DFT results

Within r²SCAN, Er2 O6 W1 in P2/c, monoclinic is found to have an electron DOS effective mass of 8.2 m_e, an electron effective density of states (Nc) at 300 K of 5.9e+20 cm^-3, a CB1–CB2 separation of 0.00 eV, a mh* of 5.1 m_e, a density-of-states mass md* for holes of 9.1 m_e and an effective DOS Nv (T = 300 K) of 6.9e+20 cm^-3.

Within r2SCAN+rVV10, FrBiTe2 in R-3m is found to have an electron DOS effective mass of 0.23 m_e, an electron effective density of states (Nc) at 300 K of 2.8e+18 cm^-3, a CB1–CB2 separation of 0.83 eV, a mh* of 0.94 m_e, a density-of-states mass md* for holes of 5.9 m_e and an effective DOS Nv (T = 300 K) of 3.6e+20 cm^-3.

Au1 Co1 O2 in P6₃/mmc, hexagonal was studied in r2SCAN+U, where its electron DOS effective mass equals 2.7 m_e, its electron effective density of states (Nc) at 300 K equals 1.1e+20 cm^-3, its CB1–CB2 separation equals 0.65 eV, its mh* equals 0.68 m_e, its density-of-states mass md* for holes equals 3.0 m_e and its effective DOS Nv (T = 300 K) equals 1.3e+20 cm^-3.

Within r2SCAN+rVV10, Br6 Pu1 Rb1 Sn1 in P1, triclinic is found to have an electron DOS effective mass of 15 m_e, an electron effective density of states (Nc) at 300 K of 1.4e+21 cm^-3, an energy of the next same-spin conduction band above the lowest conduction band of 0.04 eV, an absolute energy difference between the majority- and minority-spin conduction band edges of 1.47 eV, a density-of-states mass md* for holes of 23 m_e and an effective DOS Nv (T = 300 K) of 2.7e+21 cm^-3.

C₈H₈N₁₈O₈ in P1̄, triclinic was studied in r2SCAN+rVV10, where its electron DOS effective mass equals 20 m_e, its electron effective density of states (Nc) at 300 K equals 2.2e+21 cm^-3, its CB1–CB2 separation equals 0.02 eV, its mh* equals 5.9 m_e, its density-of-states mass md* for holes equals 7.3 m_e and its effective DOS Nv (T = 300 K) equals 5e+20 cm^-3.

Within r2SCAN+rVV10, K2 O1 Se2 Ti1 in C2/m, monoclinic is found to have an electron DOS effective mass of 7.4 m_e, an electron effective density of states (Nc) at 300 K of 5e+20 cm^-3, a CB1–CB2 separation of 0.05 eV, a mh* of 2.2 m_e, a density-of-states mass md* for holes of 3.1 m_e and an effective DOS Nv (T = 300 K) of 1.4e+20 cm^-3.

Ba3 Eu1 I8 in I4/mmm, tetragonal was studied in r2SCAN+rVV10, where its electron DOS effective mass equals 0.34 m_e, its electron effective density of states (Nc) at 300 K equals 4.9e+18 cm^-3, its energy of the next same-spin conduction band above the lowest conduction band equals 0.35 eV, its absolute energy difference between the majority- and minority-spin conduction band edges equals 0.15 eV, its density-of-states mass md* for holes equals 13 m_e and its effective DOS Nv (T = 300 K) equals 1.2e+21 cm^-3.

C₅H₉EuN₂O₈ in C222₁, orthorhombic was studied in HSE, where its electron DOS effective mass equals 16 m_e, its electron effective density of states (Nc) at 300 K equals 1.6e+21 cm^-3, its mh* equals 5.3 m_e, its hole effective mass along the lightest direction equals 2.7 m_e, its effective mass of holes mh along the highest-mass direction equals 15 m_e and its density-of-states mass md* for holes equals 3.6 m_e.

Gd1 Lu1 O3 in Pnma, orthorhombic was studied in r²SCAN, where its electron DOS effective mass equals 28 m_e, its electron effective density of states (Nc) at 300 K equals 3.7e+21 cm^-3, its energy of the next same-spin conduction band above the lowest conduction band equals 0.00 eV, its mh* equals 1.9 m_e, its density-of-states mass md* for holes equals 1.9 m_e and its effective DOS Nv (T = 300 K) equals 6.8e+19 cm^-3.

TbDyO2Se in P3m1 was studied in r²SCAN, where its electron DOS effective mass equals 0.99 m_e, its electron effective density of states (Nc) at 300 K equals 2.5e+19 cm^-3, its CB1–CB2 separation equals 2.26 eV, its mh* equals 0.76 m_e, its density-of-states mass md* for holes equals 1.9 m_e and its effective DOS Nv (T = 300 K) equals 6.8e+19 cm^-3.

Cl6 Cs1 Li1 Pa1 in P3̄1c, trigonal was studied in r2SCAN+rVV10, where its electron DOS effective mass equals 26 m_e, its electron effective density of states (Nc) at 300 K equals 3.4e+21 cm^-3, its energy of the next same-spin conduction band above the lowest conduction band equals 0.00 eV, its absolute energy difference between the majority- and minority-spin conduction band edges equals 0.34 eV, its density-of-states mass md* for holes equals 25 m_e and its effective DOS Nv (T = 300 K) equals 3.1e+21 cm^-3.

Within r2SCAN+U, ordered Ta₀.₅Nb₀.₅VO₃ in R3, rhombohedral is found to have an electron DOS effective mass of 6.2 m_e, an electron effective density of states (Nc) at 300 K of 3.8e+20 cm^-3, an energy of the next same-spin conduction band above the lowest conduction band of 0.37 eV, a mh* of 3.5 m_e, a density-of-states mass md* for holes of 5.5 m_e and an effective DOS Nv (T = 300 K) of 3.3e+20 cm^-3.

Within r2SCAN+rVV10, C₁₂H₁₀Cl₂N₂O₆ in P1̄, triclinic is found to have an electron DOS effective mass of 6.5 m_e, an electron effective density of states (Nc) at 300 K of 4.1e+20 cm^-3, a CB1–CB2 separation of 1.22 eV, a mh* of 4.1 m_e, a density-of-states mass md* for holes of 4.8 m_e and an effective DOS Nv (T = 300 K) of 2.6e+20 cm^-3.

C₁₃H₁₁N₃O₂ in P1̄, triclinic was studied in r2SCAN+rVV10, where its electron DOS effective mass equals 3.8 m_e, its electron effective density of states (Nc) at 300 K equals 1.8e+20 cm^-3, its CB1–CB2 separation equals 0.41 eV, its mh* equals 4.9 m_e, its density-of-states mass md* for holes equals 5.0 m_e and its effective DOS Nv (T = 300 K) equals 2.8e+20 cm^-3.

Within r2SCAN+rVV10, H1 Pa1 Se2 in R3m, rhombohedral is found to have an electron DOS effective mass of 10 m_e, an electron effective density of states (Nc) at 300 K of 8.4e+20 cm^-3, a CB1–CB2 separation of 0.25 eV, a mh* of 1.2 m_e, a density-of-states mass md* for holes of 4.4 m_e and an effective DOS Nv (T = 300 K) of 2.3e+20 cm^-3.

MgAl₂S₄ (magnesium thioaluminate) in R3̄m, rhombohedral was studied in r2SCAN+rVV10, where its electron DOS effective mass equals 1.5 m_e, its electron effective density of states (Nc) at 300 K equals 4.6e+19 cm^-3, its CB1–CB2 separation equals 0.02 eV, its mh* equals 2.4 m_e, its density-of-states mass md* for holes equals 5.3 m_e and its effective DOS Nv (T = 300 K) equals 3.1e+20 cm^-3.

Ge1 In1 Te3 in R3̄, rhombohedral was studied in r2SCAN+rVV10, where its electron DOS effective mass equals 0.25 m_e, its electron effective density of states (Nc) at 300 K equals 3.1e+18 cm^-3, its CB1–CB2 separation equals 0.38 eV, its mh* equals 0.52 m_e, its density-of-states mass md* for holes equals 2.8 m_e and its effective DOS Nv (T = 300 K) equals 1.2e+20 cm^-3.

Within r2SCAN+rVV10, C₈H₆ClNO in P2₁/c, monoclinic is found to have an electron DOS effective mass of 4.5 m_e, an electron effective density of states (Nc) at 300 K of 2.4e+20 cm^-3, a CB1–CB2 separation of 0.00 eV, a mh* of 4.3 m_e, a density-of-states mass md* for holes of 5.4 m_e and an effective DOS Nv (T = 300 K) of 3.2e+20 cm^-3.

CsP7 in Pbcm was studied in r2SCAN+rVV10, where its electron DOS effective mass equals 2.9 m_e, its electron effective density of states (Nc) at 300 K equals 1.2e+20 cm^-3, its CB1–CB2 separation equals 0.00 eV, its mh* equals 0.84 m_e, its density-of-states mass md* for holes equals 0.99 m_e and its effective DOS Nv (T = 300 K) equals 2.5e+19 cm^-3.

Within r²SCAN, Li4ZnNpO6 in C2 is found to have an electron DOS effective mass of 4.9 m_e, an electron effective density of states (Nc) at 300 K of 2.8e+20 cm^-3, an energy of the next same-spin conduction band above the lowest conduction band of 0.10 eV, an absolute energy difference between the majority- and minority-spin conduction band edges of 0.09 eV, a density-of-states mass md* for holes of 34 m_e and an effective DOS Nv (T = 300 K) of 5e+21 cm^-3.

hexagonal Cs₂NaGaF₆ was studied in r²SCAN, where its electron DOS effective mass equals 0.50 m_e, its electron effective density of states (Nc) at 300 K equals 8.9e+18 cm^-3, its CB1–CB2 separation equals 1.35 eV, its mh* equals 35 m_e, its density-of-states mass md* for holes equals 26 m_e and its effective DOS Nv (T = 300 K) equals 3.4e+21 cm^-3.

NaMn(CO3)2 in P-1 was studied in r2SCAN+U, where its electron DOS effective mass equals 19 m_e, its electron effective density of states (Nc) at 300 K equals 2.1e+21 cm^-3, its energy of the next same-spin conduction band above the lowest conduction band equals 2.06 eV, its mh* equals 24 m_e, its density-of-states mass md* for holes equals 21 m_e and its effective DOS Nv (T = 300 K) equals 2.4e+21 cm^-3.

Within r²SCAN, Ba1 C1 Cl1 N1 S1 in P2₁/m, monoclinic is found to have an electron DOS effective mass of 2.3 m_e, an electron effective density of states (Nc) at 300 K of 8.8e+19 cm^-3, a CB1–CB2 separation of 0.17 eV, a mh* of 3.1 m_e, a density-of-states mass md* for holes of 4.5 m_e and an effective DOS Nv (T = 300 K) of 2.4e+20 cm^-3.

Within r2SCAN+rVV10, C16H14CoN4O2S2 in P-1 is found to have an electron DOS effective mass of 7.0 m_e, an electron effective density of states (Nc) at 300 K of 4.6e+20 cm^-3, an energy of the next same-spin conduction band above the lowest conduction band of 0.12 eV, a mh* of 3.1 m_e, a density-of-states mass md* for holes of 7.1 m_e and an effective DOS Nv (T = 300 K) of 4.8e+20 cm^-3.

BaCuH3 in Cmc21 was studied in r²SCAN, where its electron DOS effective mass equals 1.8 m_e, its electron effective density of states (Nc) at 300 K equals 6e+19 cm^-3, its CB1–CB2 separation equals 0.08 eV, its mh* equals 0.86 m_e, its density-of-states mass md* for holes equals 1.4 m_e and its effective DOS Nv (T = 300 K) equals 4.2e+19 cm^-3.

Within r²SCAN, B2 K2 La2 O7 in P2₁/c, monoclinic is found to have an electron DOS effective mass of 1.1 m_e, an electron effective density of states (Nc) at 300 K of 2.9e+19 cm^-3, a CB1–CB2 separation of 0.21 eV, a mh* of 9.4 m_e, a density-of-states mass md* for holes of 9.6 m_e and an effective DOS Nv (T = 300 K) of 7.5e+20 cm^-3.

Within r2SCAN+U+rVV10, CsV(C₂O₄)₂·6H₂O in C2/m, monoclinic is found to have an electron DOS effective mass of 17 m_e, an electron effective density of states (Nc) at 300 K of 1.7e+21 cm^-3, an energy of the next same-spin conduction band above the lowest conduction band of 0.78 eV, an absolute energy difference between the majority- and minority-spin conduction band edges of 0.85 eV, a density-of-states mass md* for holes of 18 m_e and an effective DOS Nv (T = 300 K) of 1.9e+21 cm^-3.

Li2 Pb1 S2 Se2 Si1 in C2, monoclinic was studied in r²SCAN, where its electron DOS effective mass equals 1.6 m_e, its electron effective density of states (Nc) at 300 K equals 5.2e+19 cm^-3, its CB1–CB2 separation equals 0.53 eV, its mh* equals 0.64 m_e, its density-of-states mass md* for holes equals 1.3 m_e and its effective DOS Nv (T = 300 K) equals 3.8e+19 cm^-3.

magnesite (MgCO3) in R-3c was studied in r²SCAN, where its electron DOS effective mass equals 2.0 m_e, its electron effective density of states (Nc) at 300 K equals 7.2e+19 cm^-3, its CB1–CB2 separation equals 0.08 eV, its mh* equals 3.4 m_e, its density-of-states mass md* for holes equals 16 m_e and its effective DOS Nv (T = 300 K) equals 1.5e+21 cm^-3.

Within r2SCAN+rVV10, Cl7 O4 P2 V1 in P1̄, triclinic is found to have an electron DOS effective mass of 11 m_e, an electron effective density of states (Nc) at 300 K of 9e+20 cm^-3, a CB1–CB2 separation of 0.02 eV, a mh* of 28 m_e, a density-of-states mass md* for holes of 13 m_e and an effective DOS Nv (T = 300 K) of 1.2e+21 cm^-3.

Within r²SCAN, Rb₂BeF₄ (rubidium tetrafluoroberyllate) in Pnma, orthorhombic is found to have an electron DOS effective mass of 0.51 m_e, an electron effective density of states (Nc) at 300 K of 9.1e+18 cm^-3, a CB1–CB2 separation of 1.45 eV, a mh* of 22 m_e, a density-of-states mass md* for holes of 19 m_e and an effective DOS Nv (T = 300 K) of 2e+21 cm^-3.

Within r²SCAN, Np1 O10 P2 Zn2 in C2/m, monoclinic is found to have an electron DOS effective mass of 9.0 m_e, an electron effective density of states (Nc) at 300 K of 6.8e+20 cm^-3, an energy of the next same-spin conduction band above the lowest conduction band of 0.15 eV, an absolute energy difference between the majority- and minority-spin conduction band edges of 0.25 eV, a density-of-states mass md* for holes of 29 m_e and an effective DOS Nv (T = 300 K) of 3.8e+21 cm^-3.